Simulation summary

Calculations on yttrium incorporated on the hafnium sublattice neighboring yttrium incorporated on the hafnium sublattice in HfO2 (#29) (charge -1, spin 1/2, about C1 symmetry, nucleus: Y with 8 O at 2.15 to 3.02 Å, part of the defect, 2.38 Å from the atom with the most spin) with PBEsol on HSE06 geometries (remark: this charge is never the stable one; the electron may be partly the host's own) yield an atomic spin population (Voronoi partitioning) of -0.002 electrons. Calculations on titanium incorporated on the silicon sublattice neighboring sulfur incorporated on the carbon sublattice in 4H-SiC (4H polytype, charge 0, spin 1, on the quasi-cubic site of C and the quasi-cubic site of Si, about C3v symmetry, nucleus: Si with 4 C at 1.83 to 1.94 Å, 2.71 Å from the atom with the most spin, mean of 3 alike) with DD-PBE0 on HSE06 geometries yield an atomic spin population (Voronoi partitioning) of 0.033 electrons.